crystal, system, method, remark, shortest nonbonded distance from adsorbate W to surface H [Å]
W(NtBu)2(NMe2)2 adsorbed on amorphous SiO2 with 4.1 Si-CH3 per nm², "not dissociated, surface concentration 0.34E14 cm-2", r²SCAN+rVV10, "one small patch, and a learned potential made the glass", 3.27